When the (101) surface plane of palladium monosulfide (PdS) (space group P42/mmc) (d_slab = 15.1 Å) is calculated with HSE, the electron affinity is 5.2 eV.
We ran GGA-PBEsol on a (010) film of Nb3Pd (about 9 Å thick ({110} on the underlying cubic axes), with V for the outermost Nb) and found that its mean distance to the nearest neighbour is 2.586 Å, its height between the outermost atoms is 6.319 Å and its distance from a replaced site to the nearest atom of the rest of the film is 2.553 Å.